Relaxed structures from a DFT study of the reaction Ge* + 2 Al(CH3)3(g) → [2 Al in Ge's place, with 2 CH3 adsorbed]* + Ge(CH3)4(g) at a top Ge atom (originally bonded to 5 O) on bare rutile GeO2(110)

They can include metastable forms and reference structures, such as a clean host or a free molecule. Learned potentials proposed many of the starting structures, and made any amorphous part.

A slab (Al2C2Ge63H6O128), relaxed in r2SCAN+rVV10 with the first 96 atoms held:
201
Lattice="13.0533 0 0 -5.9274 10.9367 0 0 0 32.5" pbc="T T F"
O 6.525 0 6
O 9.047 1.367 6
O 11.57 2.734 6
O 1.039 4.101 6
O 3.561 5.469 6
O 6.084 6.836 6
O 8.606 8.203 6
O -1.925 9.57 6
Ge 7.786 0.684 7.066
Ge 10.309 2.051 7.066
Ge -0.222 3.418 7.066
Ge 2.3 4.785 7.066
Ge 4.822 6.152 7.066
Ge 7.345 7.519 7.066
Ge -3.186 8.886 7.066
Ge -0.664 10.253 7.066
O 11.24 0.332 7.162
O 4.332 1.034 7.163
O 0.709 1.699 7.162
O 6.855 2.402 7.163
O 3.231 3.066 7.162
O 9.377 3.769 7.163
O 5.753 4.434 7.162
O -1.154 5.136 7.163
O 8.276 5.801 7.162
O 1.369 6.503 7.163
O -2.255 7.168 7.162
O 3.891 7.87 7.163
O 0.267 8.535 7.162
O 6.414 9.237 7.163
O 2.79 9.902 7.162
O -4.117 10.604 7.163
Ge 13.052 0 7.459
Ge 2.521 1.367 7.459
Ge 5.043 2.734 7.459
Ge 7.566 4.101 7.459
Ge 10.088 5.468 7.459
Ge -0.443 6.835 7.459
Ge 2.079 8.203 7.459
Ge 4.602 9.57 7.459
O 6.525 0 8.44
O 9.047 1.367 8.44
O 11.569 2.734 8.44
O 1.038 4.101 8.44
O 3.561 5.468 8.44
O 6.083 6.835 8.44
O 8.606 8.202 8.44
O -1.925 9.569 8.44
O 13.051 0 9.256
O 2.52 1.367 9.256
O 5.043 2.734 9.256
O 7.565 4.101 9.256
O 10.087 5.468 9.256
O -0.444 6.836 9.256
O 2.079 8.203 9.256
O 4.601 9.57 9.256
Ge 6.524 0 10.282
Ge 9.046 1.367 10.282
Ge 11.569 2.734 10.282
Ge 1.038 4.101 10.282
Ge 3.56 5.468 10.282
Ge 6.083 6.835 10.282
Ge 8.605 8.202 10.282
Ge -1.926 9.569 10.282
O 4.682 0.388 10.39
O 10.889 0.978 10.391
O 7.204 1.756 10.39
O 0.358 2.345 10.391
O 9.727 3.123 10.39
O 2.88 3.713 10.391
O -0.804 4.49 10.39
O 5.403 5.08 10.391
O 1.718 5.857 10.39
O 7.925 6.447 10.391
O 4.241 7.224 10.39
O -2.606 7.814 10.391
O 6.763 8.591 10.39
O -0.083 9.181 10.391
O -3.768 9.958 10.39
O 2.439 10.548 10.391
Ge 1.259 0.683 10.512
Ge 3.781 2.051 10.512
Ge 6.304 3.418 10.512
Ge 8.826 4.785 10.512
Ge -1.705 6.152 10.512
Ge 0.818 7.519 10.512
Ge 3.34 8.886 10.512
Ge 5.862 10.253 10.512
O 13.051 0 11.677
O 2.52 1.367 11.677
O 5.043 2.734 11.677
O 7.565 4.101 11.677
O 10.087 5.468 11.677
O -0.444 6.835 11.677
O 2.079 8.202 11.677
O 4.601 9.569 11.677
O 1.042 4.1 12.246
O 6.078 6.846 12.233
O -1.926 9.573 12.247
O 6.547 0.011 12.264
O 9.052 1.358 12.258
O 11.55 2.712 12.257
O 3.565 5.473 12.258
O 8.592 8.209 12.254
Ge -0.237 3.418 13.384
Ge 2.306 4.787 13.419
Ge 4.841 6.155 13.434
Ge 7.33 7.499 13.429
Ge -3.186 8.879 13.409
Ge -0.651 10.261 13.397
Ge 7.82 0.71 13.492
O 4.359 0.982 13.538
O 0.684 1.75 13.533
Ge 10.26 2.039 13.487
O 3.2 3.121 13.539
O 9.403 3.727 13.548
O 5.721 4.487 13.537
O -1.124 5.085 13.533
O 8.248 5.857 13.533
O 1.393 6.444 13.535
O -2.283 7.225 13.531
O 3.917 7.817 13.537
O 0.234 8.584 13.537
O 2.763 9.941 13.55
O -4.088 10.552 13.533
Ge 0.01 0.004 13.579
O 11.225 0.368 13.58
Ge 2.528 1.371 13.631
O 6.877 2.357 13.551
Ge 5.046 2.738 13.648
Ge 10.085 5.47 13.641
Ge -0.446 6.834 13.644
Ge 2.073 8.196 13.629
O 6.441 9.193 13.569
Ge 4.587 9.565 13.594
Ge 7.564 4.101 13.66
O -1.457 2.74 14.647
O 9.049 1.363 14.737
O 1.038 4.09 14.664
O 3.555 5.477 14.681
O 6.082 6.839 14.659
O -4.443 8.21 14.665
O -1.935 9.577 14.666
O 0.583 10.92 14.666
O 0.067 0.018 15.485
O 2.525 1.367 15.49
O 5.024 2.736 15.496
O 7.553 4.129 15.499
O -2.959 5.495 15.487
O -0.448 6.831 15.495
O 2.058 8.169 15.482
O 4.567 9.53 15.488
Ge 11.564 2.738 16.42
Ge 0.61 10.924 16.45
Ge 1.055 4.099 16.456
Ge 3.587 5.493 16.481
Al 6.084 6.829 16.451
Ge 8.585 8.176 16.455
Ge -1.936 9.578 16.458
Ge 5.885 10.229 16.535
O 10.95 1.007 16.681
O 7.18 1.666 16.749
O 9.814 3.102 16.729
O 6.783 8.576 16.716
O 2.408 10.525 16.733
O 4.696 0.324 16.77
Ge 1.312 0.712 16.813
O 0.332 2.368 16.783
O 2.846 3.764 16.773
O -0.744 4.419 16.761
O 5.353 5.147 16.78
O 1.754 5.8 16.775
O 7.891 6.528 16.795
O 4.27 7.212 16.788
O -2.643 7.897 16.772
Ge 3.276 8.824 16.796
O -0.123 9.23 16.766
O -3.778 9.914 16.796
Ge 3.798 2.06 16.874
Ge 6.281 3.441 16.854
Ge 8.822 4.815 16.851
Ge -1.708 6.149 16.854
Ge 0.797 7.504 16.871
Ge 9.044 1.374 16.968
O 7.583 4.071 17.923
O -2.956 5.476 17.935
O -0.456 6.826 17.944
O 2.511 1.362 17.95
O 5.038 2.737 17.954
O 2.071 8.194 17.953
O 4.715 9.658 17.957
O 7.024 10.89 17.979
C 9.117 1.373 18.921
Al 5.789 10.399 19.125
H 8.823 0.403 19.322
H 10.121 1.652 19.263
H 8.436 2.147 19.273
C 5.789 10.454 21.035
H 11.828 0.542 21.396
H 6.623 9.875 21.437
H 4.862 10.048 21.44

A slab (Al2C2Ge63H6O128), relaxed in r2SCAN+rVV10 with the first 96 atoms held:
201
Lattice="13.0533 0 0 -5.9274 10.9367 0 0 0 32.5" pbc="T T F"
O 6.525 0 6
O 9.047 1.367 6
O 11.57 2.734 6
O 1.039 4.101 6
O 3.561 5.469 6
O 6.084 6.836 6
O 8.606 8.203 6
O -1.925 9.57 6
Ge 7.786 0.684 7.066
Ge 10.309 2.051 7.066
Ge -0.222 3.418 7.066
Ge 2.3 4.785 7.066
Ge 4.822 6.152 7.066
Ge 7.345 7.519 7.066
Ge -3.186 8.886 7.066
Ge -0.664 10.253 7.066
O 11.24 0.332 7.162
O 4.332 1.034 7.163
O 0.709 1.699 7.162
O 6.855 2.402 7.163
O 3.231 3.066 7.162
O 9.377 3.769 7.163
O 5.753 4.434 7.162
O -1.154 5.136 7.163
O 8.276 5.801 7.162
O 1.369 6.503 7.163
O -2.255 7.168 7.162
O 3.891 7.87 7.163
O 0.267 8.535 7.162
O 6.414 9.237 7.163
O 2.79 9.902 7.162
O -4.117 10.604 7.163
Ge 13.052 0 7.459
Ge 2.521 1.367 7.459
Ge 5.043 2.734 7.459
Ge 7.566 4.101 7.459
Ge 10.088 5.468 7.459
Ge -0.443 6.835 7.459
Ge 2.079 8.203 7.459
Ge 4.602 9.57 7.459
O 6.525 0 8.44
O 9.047 1.367 8.44
O 11.569 2.734 8.44
O 1.038 4.101 8.44
O 3.561 5.468 8.44
O 6.083 6.835 8.44
O 8.606 8.202 8.44
O -1.925 9.569 8.44
O 13.051 0 9.256
O 2.52 1.367 9.256
O 5.043 2.734 9.256
O 7.565 4.101 9.256
O 10.087 5.468 9.256
O -0.444 6.836 9.256
O 2.079 8.203 9.256
O 4.601 9.57 9.256
Ge 6.524 0 10.282
Ge 9.046 1.367 10.282
Ge 11.569 2.734 10.282
Ge 1.038 4.101 10.282
Ge 3.56 5.468 10.282
Ge 6.083 6.835 10.282
Ge 8.605 8.202 10.282
Ge -1.926 9.569 10.282
O 4.682 0.388 10.39
O 10.889 0.978 10.391
O 7.204 1.756 10.39
O 0.358 2.345 10.391
O 9.727 3.123 10.39
O 2.88 3.713 10.391
O -0.804 4.49 10.39
O 5.403 5.08 10.391
O 1.718 5.857 10.39
O 7.925 6.447 10.391
O 4.241 7.224 10.39
O -2.606 7.814 10.391
O 6.763 8.591 10.39
O -0.083 9.181 10.391
O -3.768 9.958 10.39
O 2.439 10.548 10.391
Ge 1.259 0.683 10.512
Ge 3.781 2.051 10.512
Ge 6.304 3.418 10.512
Ge 8.826 4.785 10.512
Ge -1.705 6.152 10.512
Ge 0.818 7.519 10.512
Ge 3.34 8.886 10.512
Ge 5.862 10.253 10.512
O 13.051 0 11.677
O 2.52 1.367 11.677
O 5.043 2.734 11.677
O 7.565 4.101 11.677
O 10.087 5.468 11.677
O -0.444 6.835 11.677
O 2.079 8.202 11.677
O 4.601 9.569 11.677
O 9.041 1.378 12.223
O 6.085 6.833 12.24
O 6.542 0.024 12.261
O 11.544 2.727 12.266
O 1.035 4.102 12.253
O 3.568 5.468 12.265
O 8.599 8.201 12.261
O -1.93 9.575 12.25
Ge -0.243 3.411 13.402
Ge 2.297 4.791 13.415
Ge 4.835 6.174 13.433
Ge 7.324 7.517 13.439
Ge -3.194 8.887 13.42
Ge -0.65 10.258 13.391
O 11.222 0.378 13.536
Ge 7.844 0.698 13.471
O 4.359 0.99 13.54
O 0.68 1.757 13.54
Ge 10.262 2.021 13.479
O 3.203 3.124 13.537
O 9.398 3.736 13.544
O 5.724 4.485 13.544
O -1.127 5.089 13.548
O 8.243 5.858 13.541
O 1.398 6.446 13.548
O -2.287 7.227 13.541
O 3.917 7.813 13.55
O 0.232 8.587 13.527
O 6.445 9.18 13.549
O 2.763 9.94 13.535
O -4.088 10.556 13.549
Ge 13.046 0.001 13.649
Ge 2.513 1.369 13.638
O 6.867 2.367 13.572
Ge 5.035 2.738 13.57
Ge 7.574 4.108 13.584
Ge -2.967 5.474 13.637
Ge -0.446 6.84 13.649
Ge 2.078 8.206 13.642
Ge 4.6 9.577 13.662
O 9.044 1.369 14.684
O -1.487 2.751 14.673
O 1.041 4.098 14.67
O 3.579 5.446 14.69
O 6.082 6.812 14.677
O -4.444 8.2 14.684
O -1.923 9.585 14.669
O 0.584 10.928 14.657
O 0.009 0.02 15.499
O 2.522 1.393 15.496
O 5.01 2.742 15.47
O 7.567 4.136 15.475
O -2.971 5.491 15.498
O -0.455 6.848 15.5
O 2.042 8.209 15.488
O 4.613 9.569 15.499
Ge 0.626 10.879 16.426
Ge 11.52 2.765 16.453
Ge 6.412 3.219 16.522
Ge 1.026 4.097 16.46
Ge 3.53 5.549 16.471
Al 6.062 6.907 16.459
Ge 8.579 8.197 16.482
Ge -1.952 9.603 16.46
O 7.22 1.643 16.727
O 4.244 7.204 16.722
O 4.729 0.382 16.772
O 10.905 1.074 16.781
Ge 3.74 2.062 16.831
O 0.323 2.423 16.775
O 9.721 3.126 16.8
O 2.87 3.788 16.794
O -0.789 4.452 16.766
Ge 8.843 4.86 16.832
O 1.722 5.793 16.775
O 7.872 6.49 16.791
O -2.65 7.891 16.779
O 6.811 8.556 16.781
O -0.154 9.245 16.784
O -3.738 9.93 16.771
O 2.383 10.557 16.776
Ge 1.242 0.702 16.877
Ge -1.711 6.175 16.877
Ge 0.801 7.527 16.863
Ge 3.336 8.877 16.853
Ge 5.888 10.247 16.857
O 5.324 5.181 16.99
Ge 9.097 1.32 17.178
O 5.131 2.827 17.916
O 7.405 4.065 17.914
O -0.453 6.847 17.949
O 2.066 8.185 17.935
O 4.587 9.611 17.927
O 0.005 0.016 17.956
O 2.532 1.398 17.95
O 10.067 5.498 17.964
Al 5.755 4.38 18.625
C 9.005 1.343 19.103
H 8.073 0.882 19.427
H 9.843 0.756 19.475
H 9.06 2.371 19.452
C 5.294 5.231 20.276
H 5.716 6.238 20.334
H 4.211 5.328 20.385
H 5.661 4.673 21.14
